First-principles data

CsGdZnSe3 [Cmcm, #63], at 300 K by r2SCAN+rVV10 -> lattice thermal conductivity 1.5 W/m·K, isotope-pure lattice thermal conductivity (LTC) 1.5 W/m·K, κph with boundary scattering for 100 nm grains 1.2 W/m·K, thermal diffusivity α (lattice only) 1.1 mm²/s, volumetric specific heat at constant volume 1.33 MJ/(m³ K), anharmonic phonon line width in % of frequency (heat-capacity-weighted average) 2.0
BaTa2O6 (barium metatantalate) [P-31m, #162], at 300 K by r2SCAN -> κL,a 4.0 W/m·K, lattice thermal conductivity along [010] 4.0 W/m·K, κph ∥ c 1.9 W/m·K
CoCrWO6 [P4_2nm, #102], at 600 K by r2SCAN+U -> lattice thermal conductivity 10 W/m·K, isotope-pure lattice thermal conductivity (LTC) 10 W/m·K, κph with boundary scattering for 100 nm grains 6.6 W/m·K, thermal diffusivity α (lattice only) 2.8 mm²/s, volumetric specific heat at constant volume 3.74 MJ/(m³ K), anharmonic phonon line width in % of frequency (heat-capacity-weighted average) 2.1
Tb2O3 (terbium(III) oxide) [Ia-3, #206], at 300 K by r2SCAN -> lattice thermal conductivity 13 W/m·K, isotope-pure lattice thermal conductivity (LTC) 13 W/m·K, κph with boundary scattering for 100 nm grains 5.8 W/m·K, thermal diffusivity α (lattice only) 5.6 mm²/s, volumetric specific heat at constant volume 2.23 MJ/(m³ K), anharmonic phonon line width in % of frequency (heat-capacity-weighted average) 1.4
MgGa2SnN4 [I-42m, #121], at 600 K by r2SCAN -> κL,a 29 W/m·K, lattice thermal conductivity along [010] 29 W/m·K, κph ∥ c 31 W/m·K
ErSCl [Pmmn], at 600 K by r2SCAN+rVV10 -> κL,a 3.5 W/m·K, lattice thermal conductivity along [010] 3.2 W/m·K, κph ∥ c 0.46 W/m·K
ZnBe3Te4 [P-43m, #215], at 600 K by r2SCAN -> lattice thermal conductivity 11 W/m·K, isotope-pure lattice thermal conductivity (LTC) 11 W/m·K, κph with boundary scattering for 100 nm grains 6.0 W/m·K, thermal diffusivity α (lattice only) 6.5 mm²/s, volumetric specific heat at constant volume 1.66 MJ/(m³ K), anharmonic phonon line width in % of frequency (heat-capacity-weighted average) 1.4
KNaMg2Si4O10F2 [C2/m], at 300 K by r2SCAN -> lattice thermal conductivity 7.8 W/m·K, isotope-pure lattice thermal conductivity (LTC) 7.9 W/m·K, κph with boundary scattering for 100 nm grains 6.8 W/m·K, thermal diffusivity α (lattice only) 3.4 mm²/s, volumetric specific heat at constant volume 2.31 MJ/(m³ K), anharmonic phonon line width in % of frequency (heat-capacity-weighted average) 1.7
MgNiGeO4 [Imma, #74], at 300 K by r2SCAN+U -> lattice thermal conductivity 33 W/m·K, isotope-pure lattice thermal conductivity (LTC) 34 W/m·K, κph with boundary scattering for 100 nm grains 14 W/m·K, thermal diffusivity α (lattice only) 11 mm²/s, volumetric specific heat at constant volume 3.01 MJ/(m³ K), anharmonic phonon line width in % of frequency (heat-capacity-weighted average) 0.86
MnRuSe2 [P-4m2, #115], at 300 K by r2SCAN+rVV10 (remark: metallic, and in good metals electrons carry most of the heat; the lattice part leaves out scattering by electrons, so may be too high) -> κL,a 13 W/m·K, lattice thermal conductivity along [010] 13 W/m·K, κph ∥ c 2.1 W/m·K
AlTaO4 (aluminum tantalate) [P2_1/c, #14], at 600 K by r2SCAN -> κL,a 3.9 W/m·K, lattice thermal conductivity along [010] 3.9 W/m·K, κph ∥ c 5.3 W/m·K
BaNb2O6 (barium metaniobate) [C222_1, #20], at 300 K by r2SCAN -> κL,a 2.3 W/m·K, lattice thermal conductivity along [010] 1.8 W/m·K, κph ∥ c 1.8 W/m·K
D022 VNi3, at 600 K by r2SCAN (remark: metallic, and in good metals electrons carry most of the heat; by r2SCAN, their part is 54 W/(m K) at 300 K; the lattice part leaves out scattering by electrons, so may be too high) -> lattice thermal conductivity 11 W/m·K, isotope-pure lattice thermal conductivity (LTC) 12 W/m·K, κph with boundary scattering for 100 nm grains 9.5 W/m·K, thermal diffusivity α (lattice only) 2.9 mm²/s, volumetric specific heat at constant volume 3.73 MJ/(m³ K), anharmonic phonon line width in % of frequency (heat-capacity-weighted average) 1.2
BaRhAsO6 [P312, #149], at 300 K by r2SCAN -> lattice thermal conductivity 6.7 W/m·K, isotope-pure lattice thermal conductivity (LTC) 6.8 W/m·K, κph with boundary scattering for 100 nm grains 5.0 W/m·K, thermal diffusivity α (lattice only) 3.1 mm²/s, volumetric specific heat at constant volume 2.16 MJ/(m³ K), anharmonic phonon line width in % of frequency (heat-capacity-weighted average) 1.5
Er3GaS6 [Cmc2_1, #36], at 300 K by r2SCAN -> lattice thermal conductivity 3.2 W/m·K, isotope-pure lattice thermal conductivity (LTC) 3.3 W/m·K, κph with boundary scattering for 100 nm grains 1.9 W/m·K, thermal diffusivity α (lattice only) 1.9 mm²/s, volumetric specific heat at constant volume 1.70 MJ/(m³ K), anharmonic phonon line width in % of frequency (heat-capacity-weighted average) 1.6
Ba2B2O5 (barium pyroborate) [P2_1/c, #14], at 300 K by r2SCAN -> κL,a 1.9 W/m·K, lattice thermal conductivity along [010] 1.5 W/m·K, κph ∥ c 1.3 W/m·K